Simulation summary

According to PBEsol, NaLi2N3O6 [Imm2] has a heat of formation of -0.97 eV atom⁻¹.
According to PBEsol, hexagonal diamond Sn [P63/mmc] has a DOS within ~0.4 eV of EF of 0.104 states/eV per atom.